Q: What does optB86b-vdW on r2SCAN geometries give for Mn in solid solution in W2C (tungsten carbide) in P-31m, trigonal (chemical potentials bounded by the elemental phases or spontaneous vacancy formation, competing compounds not considered) (remark: the same calculation in r2SCAN missed its lab check; this route is in doubt)?
A: The equilibrium activation energy for diffusion by the W vacancy mechanism, relative to its most stable site (W-rich limit) is 4.13 eV and the activation energy for W-vacancy-mediated diffusion at equilibrium under C-rich conditions, referenced to the most stable site is 4.05 eV.